Relaxed structures from a DFT study of CH3CHOH adsorbed on Ir(111) precovered with 3.1 acac per nm²

They can include metastable forms and reference structures, such as a clean host or a free molecule. Learned potentials proposed many of the starting structures, and made any amorphous part.

A slab (C27H40Ir150O11), relaxed in rev-vdW-DF2 with the first 100 atoms held:
228
Lattice="13.643 0 0 -6.8215 11.8152 0 0 0 30" pbc="T T F"
Ir 1.364 0.788 6
Ir 4.093 0.788 6
Ir 6.821 0.788 6
Ir 9.55 0.788 6
Ir 12.279 0.788 6
Ir 0 3.151 6
Ir 2.729 3.151 6
Ir 5.457 3.151 6
Ir 8.186 3.151 6
Ir 10.914 3.151 6
Ir -1.364 5.514 6
Ir 1.364 5.514 6
Ir 4.093 5.514 6
Ir 6.822 5.514 6
Ir 9.55 5.514 6
Ir -2.729 7.877 6
Ir 0 7.877 6
Ir 2.729 7.877 6
Ir 5.457 7.877 6
Ir 8.186 7.877 6
Ir -4.093 10.24 6
Ir -1.364 10.24 6
Ir 1.364 10.24 6
Ir 4.093 10.24 6
Ir 6.822 10.24 6
Ir 0 0 8.228
Ir 2.729 0 8.228
Ir 5.457 0 8.228
Ir 8.186 0 8.228
Ir 10.914 0 8.228
Ir -1.364 2.363 8.228
Ir 1.364 2.363 8.228
Ir 4.093 2.363 8.228
Ir 6.822 2.363 8.228
Ir 9.55 2.363 8.228
Ir -2.729 4.726 8.228
Ir 0 4.726 8.228
Ir 2.729 4.726 8.228
Ir 5.457 4.726 8.228
Ir 8.186 4.726 8.228
Ir -4.093 7.089 8.228
Ir -1.364 7.089 8.228
Ir 1.364 7.089 8.228
Ir 4.093 7.089 8.228
Ir 6.821 7.089 8.228
Ir -5.457 9.452 8.228
Ir -2.729 9.452 8.228
Ir 0 9.452 8.228
Ir 2.729 9.452 8.228
Ir 5.457 9.452 8.228
Ir 0 1.575 10.456
Ir 2.729 1.575 10.456
Ir 5.457 1.575 10.456
Ir 8.186 1.575 10.456
Ir 10.914 1.575 10.456
Ir -1.364 3.938 10.456
Ir 1.364 3.938 10.456
Ir 4.093 3.938 10.456
Ir 6.822 3.938 10.456
Ir 9.55 3.938 10.456
Ir -2.729 6.301 10.456
Ir 0 6.301 10.456
Ir 2.729 6.301 10.456
Ir 5.457 6.301 10.456
Ir 8.186 6.301 10.456
Ir -4.093 8.665 10.456
Ir -1.364 8.665 10.456
Ir 1.364 8.665 10.456
Ir 4.093 8.665 10.456
Ir 6.821 8.665 10.456
Ir -5.457 11.027 10.456
Ir -2.729 11.027 10.456
Ir 0 11.027 10.456
Ir 2.729 11.027 10.456
Ir 5.457 11.027 10.456
Ir 1.364 0.788 12.684
Ir 4.093 0.788 12.684
Ir 6.821 0.788 12.684
Ir 9.55 0.788 12.684
Ir 12.279 0.788 12.684
Ir 0 3.151 12.684
Ir 2.729 3.151 12.684
Ir 5.457 3.151 12.684
Ir 8.186 3.151 12.684
Ir 10.914 3.151 12.684
Ir -1.364 5.514 12.684
Ir 1.364 5.514 12.684
Ir 4.093 5.514 12.684
Ir 6.822 5.514 12.684
Ir 9.55 5.514 12.684
Ir -2.729 7.877 12.684
Ir 0 7.877 12.684
Ir 2.729 7.877 12.684
Ir 5.457 7.877 12.684
Ir 8.186 7.877 12.684
Ir -4.093 10.24 12.684
Ir -1.364 10.24 12.684
Ir 1.364 10.24 12.684
Ir 4.093 10.24 12.684
Ir 6.822 10.24 12.684
Ir 2.719 0.022 14.881
Ir 5.465 0.022 14.885
Ir 8.185 0.003 14.906
Ir 10.903 0.008 14.926
Ir 13.639 0.002 14.899
Ir 4.104 2.383 14.909
Ir 9.539 2.353 14.912
Ir 12.276 2.351 14.913
Ir -2.731 4.74 14.883
Ir 0 4.721 14.89
Ir 2.723 4.732 14.937
Ir 5.467 4.719 14.939
Ir 8.17 4.735 14.91
Ir -4.089 7.098 14.889
Ir -1.373 7.104 14.909
Ir 1.353 7.087 14.893
Ir 4.098 7.083 14.896
Ir -2.726 9.444 14.879
Ir -0.001 9.438 14.926
Ir 5.462 9.449 14.897
Ir -5.46 9.464 14.942
Ir 2.711 9.457 14.918
Ir 1.351 2.381 14.951
Ir 6.812 2.36 14.957
Ir 6.829 7.104 14.96
Ir 2.749 1.598 17.048
Ir 9.565 3.944 17.026
Ir 2.765 6.326 17.043
Ir 4.097 8.661 17.03
Ir -2.701 11.002 16.994
Ir 10.929 1.583 17.112
Ir -1.387 3.925 17.052
Ir 1.316 3.933 17.135
Ir 4.106 3.937 17.097
Ir -0.035 6.28 17.088
Ir 8.21 6.276 17.08
Ir -4.067 8.677 17.1
Ir -1.345 8.673 17.123
Ir 6.814 8.685 17.142
Ir -5.4 11.047 17.082
Ir 0.001 11.011 17.062
Ir 2.723 10.986 17.132
Ir 5.454 11.016 17.091
Ir -0.004 1.52 17.246
Ir 8.184 1.554 17.168
Ir 6.834 3.922 17.154
Ir -2.733 6.29 17.188
Ir 5.461 6.305 17.177
Ir 1.365 8.607 17.242
Ir 5.426 1.5 17.282
O 8.78 6.132 19.027
O 2.717 6.784 19.018
O 3.136 1.452 19.126
C 0.332 6.501 19.133
C -3.616 6.721 19.113
C 5.786 11.256 19.145
O -5.476 11.502 19.127
C 0.149 0.439 19.172
C 4.56 1.087 19.199
O 10.797 1.906 19.229
O 1.162 4.226 19.242
O 3.893 4.153 19.164
C 1.53 7.485 19.151
C -3.844 8.252 19.171
H 2.486 0.64 19.293
C 8.414 1.464 19.284
O 6.962 4.23 19.324
C 5.378 6.052 19.299
O -1.567 8.987 19.277
O 6.631 8.974 19.275
O 2.575 11.076 19.27
H -2.238 11.798 19.299
H -0.501 7.003 19.633
H 4.919 11.725 19.631
H -4.791 8.462 19.691
C -2.751 9.016 19.737
C 8.65 0.102 19.837
H 7.571 1.942 19.791
C 9.668 2.125 19.75
C 0.623 5.214 19.799
C 4.267 5.163 19.8
H 5.314 7.022 19.811
C 6.07 9.966 19.809
C 6.533 5.28 19.86
H -2.561 5.12 20.104
H 0.997 2.096 20.275
H 5.408 2.747 20.345
C -2.88 6.149 20.314
H 2.417 9.07 20.289
C 0.159 1.392 20.355
H -0.779 1.961 20.389
C 1.567 8.382 20.367
H 0.635 8.956 20.44
C 5.123 1.698 20.469
H 9.215 3.973 20.62
H -2.002 6.749 20.574
H 6.002 1.132 20.794
H -3.882 10.473 20.81
C 9.616 3.004 20.957
C -3.006 9.824 20.978
H 7.486 6.731 21.063
H 0.339 11.042 21.091
C 3.791 5.268 21.223
C 7.064 5.723 21.195
H 10.087 6.149 21.19
H 4.518 9.76 21.237
C 5.622 9.797 21.235
C 1.305 11.565 21.204
H 0.269 0.817 21.298
H 4.365 1.63 21.272
H 2.789 4.839 21.301
H -0.823 4.92 21.337
C 0.269 5.038 21.254
H 1.683 7.773 21.286
H -2.131 10.427 21.254
H 10.619 3.155 21.376
H 7.838 5.049 21.572
H 3.796 6.308 21.573
H 8.931 2.613 21.724
H 0.743 4.139 21.668
H 6.015 8.87 21.671
H 1.992 10.878 21.715
H 7.956 0.641 21.822
H 0.538 5.929 21.841
H -3.264 9.146 21.81
H 5.916 10.666 21.843
H 4.451 4.668 21.873
H 6.252 5.802 21.932

A slab (C27H40Ir150O11), relaxed in rev-vdW-DF2 with the first 100 atoms held:
228
Lattice="13.643 0 0 -6.8215 11.8152 0 0 0 30" pbc="T T F"
Ir 1.364 0.788 6
Ir 4.093 0.788 6
Ir 6.821 0.788 6
Ir 9.55 0.788 6
Ir 12.279 0.788 6
Ir 0 3.151 6
Ir 2.729 3.151 6
Ir 5.457 3.151 6
Ir 8.186 3.151 6
Ir 10.914 3.151 6
Ir -1.364 5.514 6
Ir 1.364 5.514 6
Ir 4.093 5.514 6
Ir 6.822 5.514 6
Ir 9.55 5.514 6
Ir -2.729 7.877 6
Ir 0 7.877 6
Ir 2.729 7.877 6
Ir 5.457 7.877 6
Ir 8.186 7.877 6
Ir -4.093 10.24 6
Ir -1.364 10.24 6
Ir 1.364 10.24 6
Ir 4.093 10.24 6
Ir 6.822 10.24 6
Ir 0 0 8.228
Ir 2.729 0 8.228
Ir 5.457 0 8.228
Ir 8.186 0 8.228
Ir 10.914 0 8.228
Ir -1.364 2.363 8.228
Ir 1.364 2.363 8.228
Ir 4.093 2.363 8.228
Ir 6.822 2.363 8.228
Ir 9.55 2.363 8.228
Ir -2.729 4.726 8.228
Ir 0 4.726 8.228
Ir 2.729 4.726 8.228
Ir 5.457 4.726 8.228
Ir 8.186 4.726 8.228
Ir -4.093 7.089 8.228
Ir -1.364 7.089 8.228
Ir 1.364 7.089 8.228
Ir 4.093 7.089 8.228
Ir 6.821 7.089 8.228
Ir -5.457 9.452 8.228
Ir -2.729 9.452 8.228
Ir 0 9.452 8.228
Ir 2.729 9.452 8.228
Ir 5.457 9.452 8.228
Ir 0 1.575 10.456
Ir 2.729 1.575 10.456
Ir 5.457 1.575 10.456
Ir 8.186 1.575 10.456
Ir 10.914 1.575 10.456
Ir -1.364 3.938 10.456
Ir 1.364 3.938 10.456
Ir 4.093 3.938 10.456
Ir 6.822 3.938 10.456
Ir 9.55 3.938 10.456
Ir -2.729 6.301 10.456
Ir 0 6.301 10.456
Ir 2.729 6.301 10.456
Ir 5.457 6.301 10.456
Ir 8.186 6.301 10.456
Ir -4.093 8.665 10.456
Ir -1.364 8.665 10.456
Ir 1.364 8.665 10.456
Ir 4.093 8.665 10.456
Ir 6.821 8.665 10.456
Ir -5.457 11.027 10.456
Ir -2.729 11.027 10.456
Ir 0 11.027 10.456
Ir 2.729 11.027 10.456
Ir 5.457 11.027 10.456
Ir 1.364 0.788 12.684
Ir 4.093 0.788 12.684
Ir 6.821 0.788 12.684
Ir 9.55 0.788 12.684
Ir 12.279 0.788 12.684
Ir 0 3.151 12.684
Ir 2.729 3.151 12.684
Ir 5.457 3.151 12.684
Ir 8.186 3.151 12.684
Ir 10.914 3.151 12.684
Ir -1.364 5.514 12.684
Ir 1.364 5.514 12.684
Ir 4.093 5.514 12.684
Ir 6.822 5.514 12.684
Ir 9.55 5.514 12.684
Ir -2.729 7.877 12.684
Ir 0 7.877 12.684
Ir 2.729 7.877 12.684
Ir 5.457 7.877 12.684
Ir 8.186 7.877 12.684
Ir -4.093 10.24 12.684
Ir -1.364 10.24 12.684
Ir 1.364 10.24 12.684
Ir 4.093 10.24 12.684
Ir 6.822 10.24 12.684
Ir 2.719 0.022 14.881
Ir 5.465 0.022 14.885
Ir 8.185 0.003 14.906
Ir 10.903 0.008 14.926
Ir 13.639 0.002 14.899
Ir 4.104 2.384 14.909
Ir 9.539 2.353 14.912
Ir 12.276 2.351 14.913
Ir -2.731 4.74 14.883
Ir 0 4.721 14.89
Ir 2.723 4.732 14.937
Ir 5.467 4.719 14.939
Ir 8.17 4.735 14.91
Ir -4.089 7.098 14.889
Ir -1.373 7.104 14.909
Ir 1.353 7.088 14.893
Ir 4.098 7.083 14.896
Ir -2.726 9.444 14.879
Ir -0.001 9.438 14.926
Ir 5.462 9.449 14.897
Ir -5.46 9.464 14.942
Ir 2.711 9.458 14.918
Ir 1.351 2.381 14.951
Ir 6.812 2.36 14.957
Ir 6.829 7.105 14.96
Ir 2.749 1.598 17.048
Ir 9.565 3.945 17.026
Ir 2.765 6.326 17.043
Ir 4.097 8.661 17.03
Ir -2.702 11.002 16.994
Ir 10.929 1.584 17.111
Ir -1.387 3.925 17.052
Ir 1.316 3.933 17.135
Ir 4.106 3.937 17.097
Ir -0.035 6.28 17.088
Ir 8.209 6.276 17.08
Ir -4.067 8.677 17.1
Ir -1.346 8.674 17.123
Ir 6.814 8.686 17.142
Ir -5.4 11.047 17.082
Ir 0.001 11.012 17.062
Ir 2.723 10.987 17.132
Ir 5.453 11.017 17.091
Ir -0.004 1.52 17.245
Ir 8.184 1.554 17.168
Ir 6.834 3.922 17.154
Ir -2.733 6.29 17.188
Ir 5.461 6.305 17.177
Ir 1.364 8.607 17.242
Ir 5.426 1.5 17.283
O 8.779 6.133 19.027
O 2.716 6.784 19.019
O 3.136 1.452 19.126
C 0.331 6.5 19.133
C -3.616 6.722 19.114
C 5.785 11.257 19.145
O -5.477 11.501 19.127
C 0.149 0.439 19.172
C 4.561 1.088 19.2
O 10.796 1.906 19.229
O 1.161 4.226 19.242
O 3.893 4.153 19.164
C 1.53 7.485 19.151
C -3.844 8.253 19.171
H 2.487 0.641 19.294
C 8.414 1.464 19.283
O 6.962 4.23 19.324
C 5.378 6.052 19.299
O -1.568 8.987 19.277
O 6.63 8.975 19.276
O 2.575 11.076 19.27
H -2.237 11.799 19.299
H -0.501 7.003 19.633
H 4.918 11.727 19.63
H -4.791 8.463 19.691
C -2.752 9.017 19.737
C 8.649 0.102 19.836
H 7.571 1.943 19.791
C 9.668 2.125 19.75
C 0.622 5.214 19.799
C 4.267 5.164 19.8
H 5.314 7.022 19.811
C 6.064 9.966 19.808
C 6.533 5.279 19.86
H -2.563 5.12 20.106
H 0.998 2.095 20.275
H 5.406 2.749 20.346
C -2.881 6.149 20.314
H 2.415 9.071 20.289
C 0.159 1.392 20.355
H -0.778 1.962 20.388
C 1.566 8.382 20.367
H 0.634 8.955 20.439
C 5.122 1.699 20.47
H 9.217 3.972 20.623
H -2.003 6.75 20.574
H 6.003 1.134 20.794
H -3.883 10.474 20.809
C 9.616 3.002 20.959
C -3.006 9.826 20.977
H 7.48 6.732 21.066
H 0.336 11.042 21.088
C 3.791 5.269 21.222
C 7.064 5.722 21.195
H 10.085 6.15 21.191
H 4.504 9.768 21.23
C 5.608 9.795 21.231
C 1.301 11.565 21.202
H 0.267 0.817 21.297
H 4.364 1.63 21.272
H 2.788 4.841 21.3
H -0.823 4.923 21.338
C 0.268 5.038 21.255
H 1.682 7.773 21.285
H -2.132 10.429 21.253
H 10.62 3.151 21.378
H 7.843 5.05 21.568
H 3.796 6.308 21.573
H 8.93 2.611 21.724
H 0.741 4.139 21.668
H 5.993 8.864 21.666
H 1.987 10.876 21.713
H 7.952 0.64 21.82
H 0.541 5.929 21.841
H -3.264 9.149 21.809
H 5.907 10.66 21.843
H 4.45 4.668 21.873
H 6.253 5.793 21.934

A slab (C27H40Ir150O11), relaxed in rev-vdW-DF2 with the first 100 atoms held:
228
Lattice="13.643 0 0 -6.8215 11.8152 0 0 0 30" pbc="T T F"
Ir 1.364 0.788 6
Ir 4.093 0.788 6
Ir 6.821 0.788 6
Ir 9.55 0.788 6
Ir 12.279 0.788 6
Ir 0 3.151 6
Ir 2.729 3.151 6
Ir 5.457 3.151 6
Ir 8.186 3.151 6
Ir 10.914 3.151 6
Ir -1.364 5.514 6
Ir 1.364 5.514 6
Ir 4.093 5.514 6
Ir 6.822 5.514 6
Ir 9.55 5.514 6
Ir -2.729 7.877 6
Ir 0 7.877 6
Ir 2.729 7.877 6
Ir 5.457 7.877 6
Ir 8.186 7.877 6
Ir -4.093 10.24 6
Ir -1.364 10.24 6
Ir 1.364 10.24 6
Ir 4.093 10.24 6
Ir 6.822 10.24 6
Ir 0 0 8.228
Ir 2.729 0 8.228
Ir 5.457 0 8.228
Ir 8.186 0 8.228
Ir 10.914 0 8.228
Ir -1.364 2.363 8.228
Ir 1.364 2.363 8.228
Ir 4.093 2.363 8.228
Ir 6.822 2.363 8.228
Ir 9.55 2.363 8.228
Ir -2.729 4.726 8.228
Ir 0 4.726 8.228
Ir 2.729 4.726 8.228
Ir 5.457 4.726 8.228
Ir 8.186 4.726 8.228
Ir -4.093 7.089 8.228
Ir -1.364 7.089 8.228
Ir 1.364 7.089 8.228
Ir 4.093 7.089 8.228
Ir 6.821 7.089 8.228
Ir -5.457 9.452 8.228
Ir -2.729 9.452 8.228
Ir 0 9.452 8.228
Ir 2.729 9.452 8.228
Ir 5.457 9.452 8.228
Ir 0 1.575 10.456
Ir 2.729 1.575 10.456
Ir 5.457 1.575 10.456
Ir 8.186 1.575 10.456
Ir 10.914 1.575 10.456
Ir -1.364 3.938 10.456
Ir 1.364 3.938 10.456
Ir 4.093 3.938 10.456
Ir 6.822 3.938 10.456
Ir 9.55 3.938 10.456
Ir -2.729 6.301 10.456
Ir 0 6.301 10.456
Ir 2.729 6.301 10.456
Ir 5.457 6.301 10.456
Ir 8.186 6.301 10.456
Ir -4.093 8.665 10.456
Ir -1.364 8.665 10.456
Ir 1.364 8.665 10.456
Ir 4.093 8.665 10.456
Ir 6.821 8.665 10.456
Ir -5.457 11.027 10.456
Ir -2.729 11.027 10.456
Ir 0 11.027 10.456
Ir 2.729 11.027 10.456
Ir 5.457 11.027 10.456
Ir 1.364 0.788 12.684
Ir 4.093 0.788 12.684
Ir 6.821 0.788 12.684
Ir 9.55 0.788 12.684
Ir 12.279 0.788 12.684
Ir 0 3.151 12.684
Ir 2.729 3.151 12.684
Ir 5.457 3.151 12.684
Ir 8.186 3.151 12.684
Ir 10.914 3.151 12.684
Ir -1.364 5.514 12.684
Ir 1.364 5.514 12.684
Ir 4.093 5.514 12.684
Ir 6.822 5.514 12.684
Ir 9.55 5.514 12.684
Ir -2.729 7.877 12.684
Ir 0 7.877 12.684
Ir 2.729 7.877 12.684
Ir 5.457 7.877 12.684
Ir 8.186 7.877 12.684
Ir -4.093 10.24 12.684
Ir -1.364 10.24 12.684
Ir 1.364 10.24 12.684
Ir 4.093 10.24 12.684
Ir 6.822 10.24 12.684
Ir 0 0 14.897
Ir 2.715 0.019 14.879
Ir 5.458 0.02 14.882
Ir 8.183 0 14.893
Ir 10.905 0.011 14.929
Ir 4.101 2.386 14.907
Ir 6.807 2.371 14.927
Ir 9.537 2.36 14.905
Ir 12.278 2.354 14.893
Ir -0.002 4.726 14.892
Ir 2.726 4.746 14.94
Ir 5.461 4.729 14.928
Ir 8.177 4.708 14.916
Ir 10.891 4.728 14.922
Ir -1.381 7.097 14.917
Ir 1.358 7.095 14.889
Ir 4.106 7.086 14.916
Ir 6.811 7.113 14.943
Ir 9.547 7.086 14.912
Ir -2.737 9.437 14.889
Ir -0.003 9.441 14.905
Ir 2.716 9.471 14.93
Ir 5.456 9.456 14.899
Ir 1.357 2.389 14.951
Ir -5.454 9.455 14.953
Ir 2.75 1.605 17.048
Ir -1.354 3.916 17.032
Ir 8.212 6.288 17.043
Ir 4.101 8.677 17.042
Ir -2.715 11.001 16.991
Ir -0.004 11.008 17.046
Ir 8.153 1.548 17.098
Ir 10.972 1.591 17.064
Ir 4.092 3.947 17.097
Ir 6.823 3.925 17.106
Ir 1.321 3.952 17.145
Ir -2.731 6.261 17.136
Ir -0.017 6.299 17.072
Ir 2.763 6.346 17.064
Ir -1.348 8.687 17.108
Ir -5.39 11.04 17.088
Ir 2.707 11.011 17.147
Ir 5.452 11.024 17.084
Ir 0.019 1.522 17.216
Ir 5.429 1.516 17.224
Ir 9.56 3.872 17.241
Ir -4.065 8.634 17.19
Ir 1.357 8.633 17.221
Ir 6.825 8.687 17.156
Ir 5.494 6.316 17.308
O 10.896 2.018 19.037
O 2.628 6.829 19.041
C 4.611 1.088 19.142
O 3.183 1.453 19.128
C 8.517 1.777 19.139
C 0.261 6.57 19.125
C 1.457 7.552 19.142
C 5.77 11.335 19.136
O -5.477 11.516 19.125
C 0.165 0.475 19.157
C 9.733 2.756 19.159
O 3.842 4.066 19.179
O 6.67 4.228 19.153
O -1.481 9.162 19.246
H -2.192 11.798 19.194
H 2.54 0.648 19.299
O 1.108 4.294 19.265
C 6.447 5.537 19.292
O -2.783 6.375 19.265
C -3.82 8.563 19.314
O 6.581 9.055 19.294
O 2.572 11.334 19.27
C 5.095 6.08 19.385
H 11.739 0.04 19.592
H 7.682 2.27 19.649
H 8.497 5.965 19.628
H -0.6 7.053 19.605
C -2.629 9.361 19.746
C 8.892 0.525 19.829
C 4.139 5.079 19.85
C 0.53 5.277 19.791
H -4.708 8.954 19.835
C 5.993 10.045 19.805
H 5.028 7.04 19.904
C -3.392 7.26 19.916
C 7.525 6.246 20.054
H 7.387 7.329 20.068
H 2.375 9.168 20.224
C 0.176 1.443 20.325
H -0.754 2.027 20.333
H 1.029 2.131 20.254
H 5.562 2.696 20.275
H 10.602 4.378 20.263
C 1.505 8.506 20.323
C 5.259 1.649 20.39
C 9.822 3.62 20.401
H 0.594 9.118 20.366
H 6.151 1.05 20.622
H 8.859 4.099 20.61
H -3.622 10.901 20.866
C -2.746 10.24 20.959
H 7.488 5.858 21.093
H -1.832 10.824 21.116
H 4.559 1.565 21.242
H -1.054 5.063 21.179
C 0.048 5.102 21.205
H 4.367 9.931 21.163
C 5.468 9.874 21.203
C 8.798 0.445 21.333
H 0.256 0.876 21.276
H 10.1 2.985 21.264
C 3.726 5.102 21.293
H 1.598 7.932 21.268
C -3.469 7.06 21.41
H 2.927 4.373 21.469
H 0.425 4.17 21.645
H 10.013 6.002 21.648
H 3.407 6.112 21.585
H 5.767 8.908 21.631
H 1.639 11.261 21.644
H 9.812 0.599 21.742
H 8.142 1.219 21.748
H 0.327 5.968 21.824
H 5.808 10.702 21.845
H 4.599 4.829 21.913
H -2.505 7.355 21.862
H -4.262 7.668 21.862
H -2.919 9.617 21.853

A slab (C27H40Ir150O11), relaxed in rev-vdW-DF2 with the first 100 atoms held:
228
Lattice="13.643 0 0 -6.8215 11.8152 0 0 0 30" pbc="T T F"
Ir 1.364 0.788 6
Ir 4.093 0.788 6
Ir 6.821 0.788 6
Ir 9.55 0.788 6
Ir 12.279 0.788 6
Ir 0 3.151 6
Ir 2.729 3.151 6
Ir 5.457 3.151 6
Ir 8.186 3.151 6
Ir 10.914 3.151 6
Ir -1.364 5.514 6
Ir 1.364 5.514 6
Ir 4.093 5.514 6
Ir 6.822 5.514 6
Ir 9.55 5.514 6
Ir -2.729 7.877 6
Ir 0 7.877 6
Ir 2.729 7.877 6
Ir 5.457 7.877 6
Ir 8.186 7.877 6
Ir -4.093 10.24 6
Ir -1.364 10.24 6
Ir 1.364 10.24 6
Ir 4.093 10.24 6
Ir 6.822 10.24 6
Ir 0 0 8.228
Ir 2.729 0 8.228
Ir 5.457 0 8.228
Ir 8.186 0 8.228
Ir 10.914 0 8.228
Ir -1.364 2.363 8.228
Ir 1.364 2.363 8.228
Ir 4.093 2.363 8.228
Ir 6.822 2.363 8.228
Ir 9.55 2.363 8.228
Ir -2.729 4.726 8.228
Ir 0 4.726 8.228
Ir 2.729 4.726 8.228
Ir 5.457 4.726 8.228
Ir 8.186 4.726 8.228
Ir -4.093 7.089 8.228
Ir -1.364 7.089 8.228
Ir 1.364 7.089 8.228
Ir 4.093 7.089 8.228
Ir 6.821 7.089 8.228
Ir -5.457 9.452 8.228
Ir -2.729 9.452 8.228
Ir 0 9.452 8.228
Ir 2.729 9.452 8.228
Ir 5.457 9.452 8.228
Ir 0 1.575 10.456
Ir 2.729 1.575 10.456
Ir 5.457 1.575 10.456
Ir 8.186 1.575 10.456
Ir 10.914 1.575 10.456
Ir -1.364 3.938 10.456
Ir 1.364 3.938 10.456
Ir 4.093 3.938 10.456
Ir 6.822 3.938 10.456
Ir 9.55 3.938 10.456
Ir -2.729 6.301 10.456
Ir 0 6.301 10.456
Ir 2.729 6.301 10.456
Ir 5.457 6.301 10.456
Ir 8.186 6.301 10.456
Ir -4.093 8.665 10.456
Ir -1.364 8.665 10.456
Ir 1.364 8.665 10.456
Ir 4.093 8.665 10.456
Ir 6.821 8.665 10.456
Ir -5.457 11.027 10.456
Ir -2.729 11.027 10.456
Ir 0 11.027 10.456
Ir 2.729 11.027 10.456
Ir 5.457 11.027 10.456
Ir 1.364 0.788 12.684
Ir 4.093 0.788 12.684
Ir 6.821 0.788 12.684
Ir 9.55 0.788 12.684
Ir 12.279 0.788 12.684
Ir 0 3.151 12.684
Ir 2.729 3.151 12.684
Ir 5.457 3.151 12.684
Ir 8.186 3.151 12.684
Ir 10.914 3.151 12.684
Ir -1.364 5.514 12.684
Ir 1.364 5.514 12.684
Ir 4.093 5.514 12.684
Ir 6.822 5.514 12.684
Ir 9.55 5.514 12.684
Ir -2.729 7.877 12.684
Ir 0 7.877 12.684
Ir 2.729 7.877 12.684
Ir 5.457 7.877 12.684
Ir 8.186 7.877 12.684
Ir -4.093 10.24 12.684
Ir -1.364 10.24 12.684
Ir 1.364 10.24 12.684
Ir 4.093 10.24 12.684
Ir 6.822 10.24 12.684
Ir 2.72 0.006 14.923
Ir -1.37 2.371 14.888
Ir 1.361 2.361 14.875
Ir 4.081 2.372 14.907
Ir 6.829 2.365 14.896
Ir 9.544 2.362 14.894
Ir -2.723 4.738 14.905
Ir -0.018 4.731 14.897
Ir 2.728 4.729 14.896
Ir 5.461 4.718 14.934
Ir 8.189 4.721 14.909
Ir -4.09 7.085 14.896
Ir -1.378 7.084 14.886
Ir 1.377 7.095 14.919
Ir 4.089 7.064 14.934
Ir 6.811 7.073 14.935
Ir -5.454 9.45 14.945
Ir 2.739 9.441 14.907
Ir 5.484 9.432 14.941
Ir -2.727 9.457 14.906
Ir 0.018 9.452 14.913
Ir -1.368 11.814 14.901
Ir 1.375 11.806 14.912
Ir 4.091 11.798 14.936
Ir 6.803 11.792 14.927
Ir -0.032 1.589 17.039
Ir 5.433 1.603 17.03
Ir 1.334 3.922 17.02
Ir 9.586 3.933 17.049
Ir -1.313 8.644 17.047
Ir -4.027 8.693 17.047
Ir 2.711 1.606 17.12
Ir 10.923 1.6 17.052
Ir 6.849 3.905 17.125
Ir -0.024 6.324 17.069
Ir 2.673 6.288 17.124
Ir 5.448 6.286 17.129
Ir 8.204 6.276 17.096
Ir 4.106 8.648 17.093
Ir 6.854 8.646 17.128
Ir -0.012 11.033 17.081
Ir 5.451 11.027 17.141
Ir -2.723 11.057 17.089
Ir 2.709 11.065 17.1
Ir 8.173 1.589 17.151
Ir -1.364 3.95 17.218
Ir 4.071 3.937 17.17
Ir 1.41 8.688 17.244
Ir -5.453 11.059 17.176
Ir -2.744 6.33 17.293
O -3.703 8.447 19.02
C 8.572 6.506 19.14
C 3.787 8.804 19.144
O 2.427 10.715 19.081
O 2.445 5.952 19.241
C -3.619 7.068 19.178
O 7.037 8.391 19.245
C 2.322 9.331 19.156
O -2.787 10.972 19.188
O -0.17 11.27 19.152
C 7.939 1.496 19.259
O 2.272 1.649 19.309
H -0.245 2.927 19.304
C -1.079 3.658 19.3
O 7.127 3.755 19.313
C 4.041 4.134 19.273
H -0.203 5.405 19.334
O 5.494 6.069 19.257
O 5.276 10.737 19.264
C -5.194 11.136 19.295
H 8.886 1.035 19.621
C 1.497 0.745 19.73
H 11.192 2.042 19.722
H 8.535 5.543 19.666
H 3.86 7.833 19.658
C 6.934 0.502 19.764
H 4.09 3.159 19.78
C 2.826 4.865 19.771
C 7.675 7.475 19.817
C 4.647 9.811 19.827
H -5.963 10.537 19.8
C -3.842 10.791 19.829
C 7.772 2.836 19.877
H 10.488 3.671 19.875
C 5.046 5.064 19.867
O -0.666 4.832 19.993
C 11.393 3.075 20.058
H 0.414 9.215 20.176
H -1.801 7.165 20.329
C 1.447 8.869 20.313
C -2.822 6.772 20.433
H 1.453 7.773 20.376
H 13.175 0.695 20.554
H -2.748 5.701 20.639
C 0.537 1.041 20.847
H 1.09 4.429 20.935
C 6.317 0.646 21.127
H 5.647 1.524 21.133
H 0.516 2.107 21.094
H 11.608 3.069 21.146
C 2.184 4.474 21.068
C 8.334 3.13 21.248
H 8.769 4.139 21.282
C 5.352 4.958 21.338
H -3.3 7.278 21.293
C 7.609 7.478 21.323
H 1.83 9.287 21.267
C 4.693 9.807 21.332
C -3.687 10.477 21.294
H 2.57 3.518 21.441
H -2.883 9.744 21.433
H -1.086 11.563 21.355
H 9.096 2.396 21.538
H 6.412 5.152 21.519
H 0.827 0.46 21.74
H 5.08 3.972 21.735
H 6.591 7.696 21.668
H 8.272 8.277 21.691
H 4.538 8.799 21.739
H -4.622 10.107 21.731
H 5.635 10.235 21.7
H 3.862 10.441 21.689
H 2.371 5.264 21.818
H 7.967 6.536 21.754
H -3.414 11.404 21.83
H 7.086 0.802 21.899
H 4.773 5.719 21.893
H 7.522 3.098 21.992
